compound & space group & method & remark & energy of mixing from CaNiC and SrNiC in the P42/mmc structure [meV/atom] \\
\hline
strontium calcium nickel carbide Sr3CaNi4C4 & I-42m & revTPSS & doubtful: it includes the strain energy of another functional's geometry & 4.675 \\